| Formula | Space group | System | Functional | Remark | Result |
|---|---|---|---|---|---|
| CaAl2Si2-type BaCd2As2 | P-3m1 | C on As's site, in the growth that favours it most | r2SCAN+rVV10 with HSE06 band edges | - | formation energy at the VBM for charge state 0 3.83 eV; formation energy at the VBM for charge state -1 3.84 eV |
| EuTlS2 | R-3m, #166 | dilute F(S) | r2SCAN+rVV10 | - | ΔH_soln (at solute saturation) 0.27 eV; solute misfit volume -4.8 Å³ per solute atom |
| CuInZrSe3 | Cmcm | In vacancy, in the growth that favours it most | r2SCAN with HSE06 band edges | - | formation energy at the VBM for charge state 0 0.12 eV; formation energy at the VBM for charge state -1 0.12 eV |
| Zn5SeS4 | I-4m2 | S on Zn's site, site 4e at 0 0 0.2 | HSE06 hybrid DFT | - | (2-/-) CTL above the VBM 2.01 eV; (2-/-) CTL below the CBM 1.04 eV |
| HoAl3(BO3)4 | R32 | Zr on Ho's site, in the growth that favours it most | r2SCAN with HSE06 band edges | - | formation energy at the VBM for charge state +1 -3.30 eV; formation energy at the VBM for charge state 0 1.42 eV; formation energy at the VBM for charge state -1 7.67 eV; formation energy at the VBM for charge state -2 14.44 eV; formation energy at the VBM for charge state -3 21.80 eV |
| ferroelectric orthorhombic ZrO2 | - | Co(i) | r2SCAN with HSE06 band edges | further charges may be stable | (3+/4+) CTL above the VBM 0.54 eV; (3+/4+) CTL below the CBM 4.96 eV; (2+/3+) CTL above the VBM 1.95 eV; (2+/3+) CTL below the CBM 3.55 eV; (+/2+) CTL above the VBM 2.59 eV; (+/2+) CTL below the CBM 2.91 eV |
| Ca3Ge2P4(010) | P21/c, #14 | terminated by Ca2P over P, from the bulk band edges | r2SCAN meta-GGA | - | EA 3.42 eV |
| wurtzite GaN | P63mc | vacancy of Ga next to interstitial F | r2SCAN meta-GGA | v_Ga–F_i(0) can rearrange into a lower defect; v_Ga–F_i can rearrange into a lower defect | (0/+) CTL above the VBM 0.49 eV; acceptor ionization energy (-/0) 1.08 eV |
| Zn2SrAs2(0001) | P-3m1, #164 | terminated by Zn over As, from the bulk band edges | r2SCAN meta-GGA | - | EA 3.89 eV |
| Co3Rb2S4(110) | Ibam, #72 | terminated by half a plane of Co over 2 S and Rb | r2SCAN meta-GGA | - | specific surface energy 0.65 J/m² |
| La2MgO4 | Cmce | (111) surface, ending in O over O and La, from the bulk band edges | HSE06 hybrid DFT | - | ionization potential 5.31 eV |
| Ga2ZnGeN4 | I-42m, #121 | Va(Zn) | r2SCAN with HSE06 band edges | - | (2-/-) CTL above the VBM 1.55 eV; (2-/-) CTL below the CBM 1.44 eV |
| ThCuTlSe3 | Cmcm, #63 | Va(Cu), in the growth regime where the defect forms most readily | r2SCAN+rVV10 with HSE06 band edges | - | formation energy at the VBM for charge state +1 1.28 eV; formation energy at the VBM for charge state 0 1.11 eV; formation energy at the VBM for charge state -1 1.13 eV |
| BaC2(111) | C2/c, #15 | terminated by C over Ba | r2SCAN meta-GGA | - | specific surface energy 0.35 J/m² |
| Ca5(AsO4)3F | P-1 | (001) surface, ending in CaF over As, from the bulk band edges | r2SCAN meta-GGA | - | ionization potential 6.57 eV |
| Sc5Ge3S(10-10) | P63/mcm, #193 | terminated by Sc over Sc and Ge and, on the other side, terminated by ScGeS over Sc | r2SCAN meta-GGA | - | surface energy averaged over both terminations 1.50 J/m²; azimuthally averaged mean surface stress (tensile > 0) 1.0 N/m |